With r2SCAN molecular dynamics, we obtain for one impact of a neutral 50 eV Ar atom on clean Si(100)-p(2×2) with buckled dimers (incident at 30° from the normal, on a line that passes 0.40 Å from Si 0.7 Å below the top and 1.33 Å from Si 1.4 Å below the top, slab at 0 K, depths below the host's highest atom, negative above it) (remark: one trajectory, not a mean) a PE gain (t = 0.8 fs) of -0.01 eV, a PE gain (t = 5 fs) of 0.01 eV, a PE gain (t = 9.2 fs) of 0.11 eV, a PE gain (t = 13.4 fs) of 0.61 eV, a PE gain (t = 17.6 fs) of 2.78 eV and a PE gain (t = 22.2 fs) of 16.98 eV.
Calculations on one impact of a neutral 25 eV F atom on bare (110) face of W (normal incidence, aimed 0.1 Å from the topmost W atom, impact parameters 0.10 Å to top-layer W and 1.48 Å to W lying 2.1 Å below the top, slab temperature 0 K, depth measured from the topmost host atom (negative above it)) with r2SCAN molecular dynamics (remark: the pseudopotentials make the closest collision's repulsion too high; one trajectory, not a mean) yield a PE gain (t = 0.5 fs) of -1.88 eV, a PE gain (t = 4.3 fs) of -3.31 eV, a PE gain (t = 8 fs) of -4.39 eV, a PE gain (t = 12.7 fs) of 21.85 eV, a PE gain (t = 13.4 fs) of 22.93 eV and a PE gain (t = 18.9 fs) of -4.00 eV.